Calculated properties

When rhombohedral MgSrPF (space group R-3m, #166) is calculated with DFT (r2SCAN), the magnetic moment is 0.00 μB per atom.